[harmonic transition-state theory on RPBE//rev-vdW-DF2] the reaction SiH4* → SiH3* + H* on Si-terminated MnP-type RhSi(011) (axes b < a < c) precovered with 15.2 Si per nm², 1.58 nm² cell (remark: the reactant is unbound in this method, so this means little): decadic logarithm of the forward rate coefficient in s⁻¹ at 200 °C = 2.8, decadic logarithm of the forward rate coefficient in s⁻¹ at 300 °C = 4.2, decadic logarithm of the forward rate coefficient in s⁻¹ at 400 °C = 5.2
[harmonic transition-state theory on optB88-vdW//rev-vdW-DF2] the reaction SiH(CH3)3* → Si(CH3)3* + H* on Ir(111) precovered with 7.8 CH3 per nm², 1.03 nm² cell (remark: the same calculation in rev-vdW-DF2 missed its lab check on clean surfaces' barriers; the barrier may be too high, as the path starts above the reactants' lowest state; the layer rearranges into a higher form than its reference, and a lower one may exist; may be too fast, as any rise to the separated fragments isn't counted): decadic logarithm of the forward rate coefficient in s⁻¹ at 200 °C = -8.0, decadic logarithm of the forward rate coefficient in s⁻¹ at 300 °C = -5.0, decadic logarithm of the forward rate coefficient in s⁻¹ at 400 °C = -2.8, common logarithm of the reaction probability per surface collision from the gas phase at 300 °C, layer blocking not included = -16.7
[harmonic transition-state theory on rev-vdW-DF2] elementary step Al(CH3CH(CH2)CH3)F2* → CH3CH(CH2)CH3* + AlF2* on Ni2Al3(10-11) with Al termination (remark: this method missed its lab check on barriers): decadic logarithm of the forward rate coefficient in s⁻¹ at 200 °C = 6.0, decadic logarithm of the forward rate coefficient in s⁻¹ at 300 °C = 7.2, decadic logarithm of the forward rate coefficient in s⁻¹ at 400 °C = 8.0, lg(k_rev/s⁻¹) at 300 °C, site-normalised, unit coverages = 8.6, log10 of the reaction probability per incident gas molecule at 300 °C = 0.0
[harmonic transition-state theory on r2SCAN+rVV10//rev-vdW-DF2] the reaction HCOOH* → CHOH* + O* on Mo(321) precovered with 10.8 F per nm², 1.11 nm² cell (remark: the same calculation in rev-vdW-DF2 missed its lab check on clean surfaces' barriers): decadic logarithm of the forward rate coefficient in s⁻¹ at 200 °C = 9.0, decadic logarithm of the forward rate coefficient in s⁻¹ at 300 °C = 9.5, decadic logarithm of the forward rate coefficient in s⁻¹ at 400 °C = 9.9, lg(k_rev/s⁻¹) at 300 °C, site-normalised, unit coverages = 4.0
[harmonic transition-state theory on r2SCAN+rVV10//rev-vdW-DF2] reaction Rh(acac)(cod)* + O* → Rh(cyclo[CH2CH2CHCHCH2CHCHCH])(acac)* + OH* on Rh(111) precovered with 5.1 O per nm², 1.57 nm² cell, acac: acetylacetonate, cod: 1,5-cyclooctadiene (remark: the same calculation in rev-vdW-DF2 missed its lab check on clean surfaces' barriers; the slab's lower magnetic state isn't used; may be too fast, as any rise to the separated fragments isn't counted): log₁₀(k_1/s⁻¹), forward step, per site with θ = 1 for each adsorbed reactant, T = 200 °C = -0.3, log₁₀(k_1/s⁻¹), forward step, per site with θ = 1 for each adsorbed reactant, T = 300 °C = 2.0, log₁₀(k_1/s⁻¹), forward step, per site with θ = 1 for each adsorbed reactant, T = 400 °C = 3.6
[harmonic transition-state theory on r2SCAN+rVV10//rev-vdW-DF2] reaction Al(C2H5)2(hfac)* → Al(C2H5)(hfac)* + C2H5* on Al/Cu-terminated θ-CuAl2(101), hfac: hexafluoroacetylacetonate (remark: the same calculation in rev-vdW-DF2 missed its lab check on barriers; an earlier saddle may be higher; further bonds break past the saddle): decadic logarithm of the forward rate coefficient in s⁻¹ at 200 °C = 9.9, decadic logarithm of the forward rate coefficient in s⁻¹ at 300 °C = 10.5, decadic logarithm of the forward rate coefficient in s⁻¹ at 400 °C = 11.0, lg(k_rev/s⁻¹) at 300 °C, site-normalised, unit coverages = 4.6, log10 of the reaction probability per incident gas molecule at 300 °C = 0.0
[harmonic transition-state theory on optB88-vdW//rev-vdW-DF2] reaction Ru(CH3)Cp(CO)2* → Ru(cyclo[CCHCHCHCH])(CH3)(CO)2* + H* on Ru(0001) precovered with 6.3 CH3 per nm², cell cross-section 1.59 nm^2 (remark: the same calculation in rev-vdW-DF2 missed its lab check on clean surfaces' barriers; the layer rearranges into a higher form than its reference, and a lower one may exist; the search may have missed a lower arrangement of the layer; may be too fast, as any rise to the separated fragments isn't counted): decadic logarithm of the forward rate coefficient in s⁻¹ at 200 °C = 8.1, decadic logarithm of the forward rate coefficient in s⁻¹ at 300 °C = 9.0, decadic logarithm of the forward rate coefficient in s⁻¹ at 400 °C = 9.6
[harmonic transition-state theory on r2SCAN+rVV10//rev-vdW-DF2] reaction CoCp2* → Co(Cp)* + (Cp)* on Co/Si-terminated CoSi(100) precovered with 14.1 Si per nm², cell cross-section 1.56 nm^2 (remark: the same calculation in rev-vdW-DF2 missed its lab check on clean surfaces' barriers; the energy of spin polarization is rev-vdW-DF2's; DFT didn't follow the whole path; the slab's lower magnetic state isn't used; may be too fast, as any rise to the separated fragments isn't counted; may be off by tenths of an eV, from the treatment of spin): decadic logarithm of the forward rate coefficient in s⁻¹ at 200 °C = -3.5, decadic logarithm of the forward rate coefficient in s⁻¹ at 300 °C = -0.6, decadic logarithm of the forward rate coefficient in s⁻¹ at 400 °C = 1.4
[harmonic transition-state theory on optB88-vdW//rev-vdW-DF2] reaction Ru(Me-amd)2* → Ru(CH3NC(CH3)NCH2)(Me-amd)* + H* on Al/Ru-terminated RuAl(110), Me-amd: N,N'-dimethylacetamidinate (remark: the same calculation in rev-vdW-DF2 missed its lab check on barriers): decadic logarithm of the forward rate coefficient in s⁻¹ at 200 °C = 6.6, decadic logarithm of the forward rate coefficient in s⁻¹ at 300 °C = 7.7, decadic logarithm of the forward rate coefficient in s⁻¹ at 400 °C = 8.5, lg(k_rev/s⁻¹) at 300 °C, site-normalised, unit coverages = 4.9
[harmonic transition-state theory on optB88-vdW//rev-vdW-DF2] Si3H8* → SiH3SiH2SiH2* + H* on a RuSi(110) slab (CsCl type, Ru/Si-terminated) with a preadsorbed Si coverage of 14.4 nm⁻², cell cross-section 0.97 nm^2 (remark: the same calculation in rev-vdW-DF2 missed its lab check on clean surfaces' barriers): decadic logarithm of the forward rate coefficient in s⁻¹ at 200 °C = 4.8, decadic logarithm of the forward rate coefficient in s⁻¹ at 300 °C = 6.1, decadic logarithm of the forward rate coefficient in s⁻¹ at 400 °C = 7.0, log10 of the reaction probability per incident gas molecule at 300 °C = -5.3
[harmonic transition-state theory on rev-vdW-DF2] elementary step TaI5(ads) + H(ads) → TaI4(ads) + HI(ads) on Al-terminated Al3Ta(110) at a precoverage of 17.2 H nm⁻², cell cross-section 1.4 nm^2 (remark: this method missed its lab check on clean surfaces' barriers; the surface itself rearranges; it may split as it lands; the barrier may be too high, as the path starts above the reactants' lowest state; the layer rearranges into a higher form than its reference, and a lower one may exist; the search may have missed a lower arrangement of the layer; may include a further rebuilding of the surface; the path's real top is probably higher; only an estimate, as no saddle converged; may be too fast, as any rise to the separated fragments isn't counted): log₁₀(k_1/s⁻¹), forward step, per site with θ = 1 for each adsorbed reactant, T = 200 °C = -19.0, log₁₀(k_1/s⁻¹), forward step, per site with θ = 1 for each adsorbed reactant, T = 300 °C = -13.3, log₁₀(k_1/s⁻¹), forward step, per site with θ = 1 for each adsorbed reactant, T = 400 °C = -9.4
[harmonic transition-state theory on RPBE//rev-vdW-DF2] surface reaction SiH4* + Br* → SiH3* + HBr* on an Mo/Si-terminated tetragonal MoSi2(110) slab: log₁₀(k_1/s⁻¹), forward step, per site with θ = 1 for each adsorbed reactant, T = 200 °C = -0.3, log₁₀(k_1/s⁻¹), forward step, per site with θ = 1 for each adsorbed reactant, T = 300 °C = 2.0, log₁₀(k_1/s⁻¹), forward step, per site with θ = 1 for each adsorbed reactant, T = 400 °C = 3.6, lg(k_rev/s⁻¹) at 300 °C, site-normalised, unit coverages = 12.3
[harmonic transition-state theory on optB88-vdW//rev-vdW-DF2] the reaction AlH3(N(CH3)3)* → AlH3* + N(CH3)3* on Al/Ir-terminated IrAl(110) precovered with 9.8 F per nm², 1.02 nm² cell (remark: the same calculation in rev-vdW-DF2 missed its lab check on clean surfaces' barriers; the surface itself rearranges; a bond is so stretched that an adsorbate may be little more than its pieces; the layer rearranges into a lower form than its reference; it may split as it lands; the layer has a lower arrangement that the search missed; counts from the reactant's rearranged layer; the search may have missed a lower arrangement of the layer; may include a further rebuilding of the surface; no saddle was found on the path; may be too fast, as any rise to the separated fragments isn't counted): decadic logarithm of the forward rate coefficient in s⁻¹ at 200 °C = 5.3, decadic logarithm of the forward rate coefficient in s⁻¹ at 300 °C = 7.2, decadic logarithm of the forward rate coefficient in s⁻¹ at 400 °C = 8.5
[harmonic transition-state theory on RPBE//rev-vdW-DF2] decomposition of the OH adsorbate to H and O adatoms on mixed Hf/N-terminated HfN(100) (remark: the barrier may be too low, as DFT didn't follow the whole path): decadic logarithm of the forward rate coefficient in s⁻¹ at 200 °C = -3.9, decadic logarithm of the forward rate coefficient in s⁻¹ at 300 °C = -1.2, decadic logarithm of the forward rate coefficient in s⁻¹ at 400 °C = 0.7, lg(k_rev/s⁻¹) at 300 °C, site-normalised, unit coverages = -1.5
[harmonic transition-state theory on rev-vdW-DF2] the reaction NiCp(NO)* + H* → Ni(NO)* + CpH* on Al-terminated NiAl(100) (remark: this method missed its lab check on barriers; an adsorbate's ring lies on the surface, and has nearly left its metal; only an estimate, as no saddle converged): log₁₀(k_1/s⁻¹), forward step, per site with θ = 1 for each adsorbed reactant, T = 200 °C = -7.9, log₁₀(k_1/s⁻¹), forward step, per site with θ = 1 for each adsorbed reactant, T = 300 °C = -4.2, log₁₀(k_1/s⁻¹), forward step, per site with θ = 1 for each adsorbed reactant, T = 400 °C = -1.5
[harmonic transition-state theory on RPBE//rev-vdW-DF2] reaction WCp2* + O* → W(Cp)* + cyclo[CH(O)CHCHCHCH]* on W(110) (remark: an adsorbate's ring lies on the surface, and has nearly left its metal; the saddle is only one stage's, and another may be higher; DFT didn't follow the whole path): log₁₀(k_1/s⁻¹), forward step, per site with θ = 1 for each adsorbed reactant, T = 200 °C = -12.3, log₁₀(k_1/s⁻¹), forward step, per site with θ = 1 for each adsorbed reactant, T = 300 °C = -7.9, log₁₀(k_1/s⁻¹), forward step, per site with θ = 1 for each adsorbed reactant, T = 400 °C = -4.9
[harmonic transition-state theory on optB88-vdW//rev-vdW-DF2] cleavage of adsorbed TaNBr4 into adsorbed TaBr4 and one N adatom on the N-terminated (10-11) face of epsilon-TaN (remark: the same calculation in rev-vdW-DF2 missed its lab check on barriers; a lower path, on which other bonds change too, may exist): decadic logarithm of the forward rate coefficient in s⁻¹ at 200 °C = -12.8, decadic logarithm of the forward rate coefficient in s⁻¹ at 300 °C = -8.3, decadic logarithm of the forward rate coefficient in s⁻¹ at 400 °C = -5.2, lg(k_rev/s⁻¹) at 300 °C, site-normalised, unit coverages = -5.5
[harmonic transition-state theory on RPBE//rev-vdW-DF2] the reaction Al(CH3CH(CH2)CH3)3Cl* + Co(tmeda)Cl* → Co(CH3CH(CH2)CH3)(tmeda)Cl* + Al(CH3CH(CH2)CH3)2Cl* on Al/Co-terminated CoAl(110), tmeda: tetramethylethylenediamine (remark: only an estimate, as no saddle converged): log₁₀(k_1/s⁻¹), forward step, per site with θ = 1 for each adsorbed reactant, T = 200 °C = -10.1, log₁₀(k_1/s⁻¹), forward step, per site with θ = 1 for each adsorbed reactant, T = 300 °C = -6.2, log₁₀(k_1/s⁻¹), forward step, per site with θ = 1 for each adsorbed reactant, T = 400 °C = -3.4
[harmonic transition-state theory on RPBE//rev-vdW-DF2] loss of one H atom from adsorbed CCHNH to the Co/Si-terminated CoSi2(110) surface, leaving CCHN* and H*: decadic logarithm of the forward rate coefficient in s⁻¹ at 200 °C = 1.2, decadic logarithm of the forward rate coefficient in s⁻¹ at 300 °C = 3.3, decadic logarithm of the forward rate coefficient in s⁻¹ at 400 °C = 4.8, lg(k_rev/s⁻¹) at 300 °C, site-normalised, unit coverages = 4.1
[harmonic transition-state theory on r2SCAN+rVV10//rev-vdW-DF2] cleavage of Si2Cl6* to 2 SiCl3* on Si-terminated NbSi2(10-12) at 6.5 CH3 nm⁻² precoverage, cell cross-section 1.53 nm^2 (remark: the same calculation in rev-vdW-DF2 missed its lab check on clean surfaces' barriers; the surface itself rearranges; the layer rearranges into a higher form than its reference, and a lower one may exist; may include a further rebuilding of the surface; may be too fast, as any rise to the separated fragments isn't counted; further bonds break past the saddle): decadic logarithm of the forward rate coefficient in s⁻¹ at 200 °C = -10.5, decadic logarithm of the forward rate coefficient in s⁻¹ at 300 °C = -6.5, decadic logarithm of the forward rate coefficient in s⁻¹ at 400 °C = -3.7
[harmonic transition-state theory on rev-vdW-DF2] reaction Ti(cyclo[CCHCHCHCHCH])* → Ti* + cyclo[CCHCHCHCHCH]* on Si/Ti-terminated C54-TiSi2(131) (axes a < b < c) (remark: this method missed its lab check on barriers): decadic logarithm of the forward rate coefficient in s⁻¹ at 200 °C = -4.6, decadic logarithm of the forward rate coefficient in s⁻¹ at 300 °C = -1.5, decadic logarithm of the forward rate coefficient in s⁻¹ at 400 °C = 0.7, lg(k_rev/s⁻¹) at 300 °C, site-normalised, unit coverages = 5.7
[harmonic transition-state theory on optB88-vdW//rev-vdW-DF2] elementary step SiCl2N(CH3)2* + * → SiClN(CH3)2* + Cl* on Mo5Si3(110) with Si termination (remark: the same calculation in rev-vdW-DF2 missed its lab check on barriers): decadic logarithm of the forward rate coefficient in s⁻¹ at 200 °C = 8.0, decadic logarithm of the forward rate coefficient in s⁻¹ at 300 °C = 8.9, decadic logarithm of the forward rate coefficient in s⁻¹ at 400 °C = 9.6, lg(k_rev/s⁻¹) at 300 °C, site-normalised, unit coverages = 2.7
[harmonic transition-state theory on RPBE//rev-vdW-DF2] the reaction Pt(C2H5)F5* + H* → PtF5* + C2H6* on Pt(111) (remark: only an estimate, as no saddle converged): log₁₀(k_1/s⁻¹), forward step, per site with θ = 1 for each adsorbed reactant, T = 200 °C = -5.5, log₁₀(k_1/s⁻¹), forward step, per site with θ = 1 for each adsorbed reactant, T = 300 °C = -2.1, log₁₀(k_1/s⁻¹), forward step, per site with θ = 1 for each adsorbed reactant, T = 400 °C = 0.3, lg(k_rev/s⁻¹) at 300 °C, site-normalised, unit coverages = -0.1
[harmonic transition-state theory on RPBE//rev-vdW-DF2] SiH2Cl2* dissociating to SiHCl2* + H* on Ni/Si-terminated NiSi(111) at 0.6 iPr-dad/nm², 1.54 nm² cell, iPr-dad: 1,4-diisopropyl-1,4-diazabutadiene (remark: the reactant is unbound in this method, so this means little): decadic logarithm of the forward rate coefficient in s⁻¹ at 200 °C = 6.5, decadic logarithm of the forward rate coefficient in s⁻¹ at 300 °C = 7.4, decadic logarithm of the forward rate coefficient in s⁻¹ at 400 °C = 8.0